- Ni2SbAsO8 (No. 44): LDA net spin moment 0.16 μ_B/atom